Computed values

compound  space group  method  remark  total (electronic + ionic) dielectric constant
BrH4ILi2O2  Pmm2  GGA-PBEsol  doubtful: two programs disagree under PBEsol  11.6